Crystal & Space group & System & Theory & Remark & Result \\
\hline
La$_{3}$Ta$_{2}$N$_{6}$ (lanthanum tantalum nitride) & I4/mmm & - & r2SCAN+SOC & - & electronic DOS in a window of about ±0.4 eV centered on the Fermi energy 0.197 states/eV per atom \\
PtBiSb & P213 & neutral Pt-on-Bi antisite, 24-atom cell & TM & - & electronic DOS in a window of about ±0.4 eV centered on the Fermi energy 0.351 states/eV per atom \\
Y3NiCu2Al3 & P31m & - & v2-sregTM & - & electronic DOS in a window of about ±0.4 eV centered on the Fermi energy 0.728 states/eV per atom \\
Pd2P & P31m & neutral H interstitial, 27-atom cell & DFT (PBEsol) & - & electronic DOS in a window of about ±0.4 eV centered on the Fermi energy 0.467 states/eV per atom \\
ZrTi$_{5}$C$_{6}$ (zirconium titanium carbide) & P$\bar{3}$m1 & neutral missing Ti atom (v$_\text{Ti}$) (site 3 of 3), 48-site supercell & DFT (PBEsol) & doubtful: the cell's symmetry or starting geometry may have kept it from a lower structure & electronic DOS in a window of about ±0.4 eV centered on the Fermi energy 0.245 states/eV per atom \\
Pt$_{2}$Ni$_{3}$B$_{2}$ (platinum nickel boride) & C2/m & neutral missing B atom (v$_\text{B}$), 35-site supercell & DFT (PBEsol) & - & electronic DOS in a window of about ±0.4 eV centered on the Fermi energy 0.754 states/eV per atom \\
Nb3Au2 & I4/mmm & - & HISS & - & electronic DOS in a window of about ±0.4 eV centered on the Fermi energy 0.468 states/eV per atom \\
CaCuIn$_{4}$ intermetallic & P2$_{1}$/m & neutral In antisite on the Cu site (In$_\text{Cu}$), 24-site supercell & optB88-vdW & - & electronic DOS in a window of about ±0.4 eV centered on the Fermi energy 0.335 states/eV per atom \\
CaRuIrSi2 & I-4m2 & neutral Ir vacancy, 25-atom cell & HSE06 hybrid DFT & - & electronic DOS in a window of about ±0.4 eV centered on the Fermi energy 0.393 states/eV per atom \\
Sr$_{2}$Pd$_{3}$InGe$_{4}$ (strontium palladium indium germanide) & P$\bar{4}$m2 & - & v2-sregTM & - & electronic DOS in a window of about ±0.4 eV centered on the Fermi energy 0.426 states/eV per atom \\
ordered Sn$_{0.25}$Ge$_{0.75}$ & I$\bar{4}$2d & neutral H interstitial (H$_\text{i}$), 32-site supercell & HISS & - & electronic DOS in a window of about ±0.4 eV centered on the Fermi energy 0.133 states/eV per atom \\
HfZr5TiN7 & Cm & B substituting for N (site 6 of 7), 1 in 21 & HSE06 hybrid DFT & - & electronic DOS in a window of about ±0.4 eV centered on the Fermi energy 0.273 states/eV per atom \\
Fe$_{7}$Co intermetallic & I4/mmm & substitutional Pt on the Fe site (Pt$_\text{Fe}$) (site 1 of 3), substituted fraction x = 1/28 & r2SCAN meta-GGA & - & electronic DOS in a window of about ±0.4 eV centered on the Fermi energy 0.511 states/eV per atom; electron spin polarization in an energy window around E$_{F}$ -40.26 %; cell spin magnetic moment 78.3 Bohr magnetons; maximum local spin moment 2.795 Bohr magnetons \\
Y3NiIn5 & P31m & - & r2SCAN+rVV10 & - & electronic DOS in a window of about ±0.4 eV centered on the Fermi energy 0.344 states/eV per atom \\
CoCrAs2 & Pmn21 & - & HSE06 hybrid DFT & - & electronic DOS in a window of about ±0.4 eV centered on the Fermi energy 0.304 states/eV per atom; electron spin polarization in an energy window around E$_{F}$ 32.41 %; maximum local spin moment 2.925 Bohr magnetons \\
Ca$_{2}$Pd$_{3}$Sb$_{2}$ (calcium palladium antimonide) & C2/m & neutral missing Sb atom (v$_\text{Sb}$), 28-site supercell & HSE12s & - & electronic DOS in a window of about ±0.4 eV centered on the Fermi energy 0.294 states/eV per atom \\
Ti$_{6}$CoIn$_{2}$ intermetallic & P$\bar{6}$2m & - & SOGGA11 & - & electronic DOS in a window of about ±0.4 eV centered on the Fermi energy 1.366 states/eV per atom \\
fcc copper & - & In at a substitutional site (In$_\text{Cu}$), substituted fraction x = 1/27 & DFT (PBEsol) & - & electronic DOS in a window of about ±0.4 eV centered on the Fermi energy 0.281 states/eV per atom \\
Ti2Sn & P63/mmc & - & HISS & - & electronic DOS in a window of about ±0.4 eV centered on the Fermi energy 0.379 states/eV per atom \\
Y$_{10}$Ga$_{3}$As$_{3}$ (yttrium gallium arsenide) & P$\bar{6}$2m & substitutional Hf on the Y site (Hf$_\text{Y}$) (8-fold site), dopant: Hf, 5% & optB88-vdW & - & electronic DOS in a window of about ±0.4 eV centered on the Fermi energy 0.783 states/eV per atom \\
MgNiAu$_{6}$ intermetallic & P4/mmm & substitutional Ag on the Ni site (Ag$_\text{Ni}$), substituted fraction x = 1/4 & HSE06 hybrid DFT & - & electronic DOS in a window of about ±0.4 eV centered on the Fermi energy 0.288 states/eV per atom \\
Ag4Cu5 & P3m1 & Mg substituting for Ag (site 2 of 4), 25% Mg & HSE06 hybrid DFT & - & electronic DOS in a window of about ±0.4 eV centered on the Fermi energy 0.240 states/eV per atom \\
Pd$_{3}$Au$_{2}$Al intermetallic & Cmmm & - & DFT (PBEsol) & - & electronic DOS in a window of about ±0.4 eV centered on the Fermi energy 0.303 states/eV per atom; isotropic shear modulus μ (Hill approximation) 45.82 GPa; aggregate Young's modulus Y (VRH) 126.8 GPa; ν$_{H}$ 0.384 \\
Ta$_{3}$NbMoS$_{10}$ (tantalum niobium molybdenum sulfide) & Cm & substitutional P on the S site (P$_\text{S}$) (site 7 of 10), substituted fraction x = 1/30 & HSE06+D3(BJ) & doubtful: the average over energy may be far from the value at the Fermi level itself, and can even change the other way & electronic DOS in a window of about ±0.4 eV centered on the Fermi energy 0.423 states/eV per atom \\
LaY$_{2}$In$_{3}$ intermetallic & P4/mmm & substitutional Ge on the In site (Ge$_\text{In}$) (14-fold site), substituted fraction x = 1/12 & r2SCAN meta-GGA & - & electronic DOS in a window of about ±0.4 eV centered on the Fermi energy 0.622 states/eV per atom \\
Ca$_{2}$Pd$_{3}$Si (calcium palladium silicide) & R$\bar{3}$m & substitutional Ge on the Si site (Ge$_\text{Si}$), substituted fraction x = 1/4 & MS-PBEl & - & electronic DOS in a window of about ±0.4 eV centered on the Fermi energy 0.350 states/eV per atom \\
ThOs2 & Fd-3m & - & r2SCAN+D3(BJ) & - & electronic DOS in a window of about ±0.4 eV centered on the Fermi energy 0.882 states/eV per atom \\
ScHfZr$_{2}$N$_{4}$ (scandium hafnium zirconium nitride) & P2/m & - & BEEF-vdW & - & electronic DOS in a window of about ±0.4 eV centered on the Fermi energy 0.289 states/eV per atom \\
Mg$_{2}$IrSi$_{2}$ (magnesium iridium silicide) & P4/mbm & - & DFT (PBEsol) & - & electronic DOS in a window of about ±0.4 eV centered on the Fermi energy 0.184 states/eV per atom \\
CaLaAuZn intermetallic & F$\bar{4}$3m & - & DFT (PBEsol) & - & electronic DOS in a window of about ±0.4 eV centered on the Fermi energy 0.672 states/eV per atom \\
Si$_{4}$CGe$_{3}$ & P3m1 & - & optPBE-vdW & - & electronic DOS in a window of about ±0.4 eV centered on the Fermi energy 0.114 states/eV per atom \\
CsCl-type VTc & - & - & vdW-DF3-opt2 & - & electronic DOS in a window of about ±0.4 eV centered on the Fermi energy 0.588 states/eV per atom \\